At the HSE06-D3(BJ)//r2SCAN+rVV10 level, the reaction O-GaEt2* + N2O → O-GaEt(OEt)* + N2 (oxidant's insertion; following O-H* + GaEt3 → O-GaEt2* + C2H6; the grafted Ga is bonded to one O and one OH of the surface) on low-cristobalite SiO2(101) carrying 4.9 single (Q³) SiOH groups per 100 Å² (simulation cell of area 1.63 nm²) shows a position of the reacted slab's lowest empty electronic state relative to E_vac after release of any product gas of -1.14 eV.

At the r2SCAN+rVV10 level, the reaction Ga(C2H5)2* → GaH(C2H5)* + C2H4(g) (β-hydride elimination; the group's β H atom goes to the Ga atom that bore the alkyl) at the two atoms of one dimer (Ge-Ga(C2H5)2 and Ge-H) on otherwise H-covered Si(001)-2×1, with its top layer of Ge (simulation cell of area 2.36 nm²) (remark: its k-points omit Γ, so the gap may be too wide) shows a position of the reacted slab's lowest empty electronic state relative to E_vac after release of any product gas of -3.17 eV.